Calculated properties

Zn5Zr4Ca(110) surface [#123], film thickness 9.5 Å by r2SCAN+SOC → work function 3.85 eV
AlGa3La(100) surface [#107], film thickness 11.2 Å by rMS-RPBEl → density of states within about 0.2 eV of the Fermi level 0.338 states/eV per atom